Simulation summary

According to DFT-PBEsol, In substituting for Zn in chalcopyrite ZnSnP2 in I-42d (25% In) has a calculated maximum bandgap in the neighbourhood of the Fermi energy of 0.538 eV and a calculated HOMO-LUMO gap of 0.000 eV. Measurements on ZnSnP2 (chalcopyrite, I-42d) find a band gap of 1.45 eV (300 K, direct, undoped).